Computed values

Q: What does r2SCAN meta-GGA give for Sr2Ir4InSb3 (P-4m2)?
A: The DOS at the Fermi level (SOC included) is 0.50 per eV per atom.

Task: estimate the r2SCAN+rVV10 result for Ge3SbSe6 (P21/m).
Answer: DOS at the Fermi level (SOC included) 0.18 per eV per atom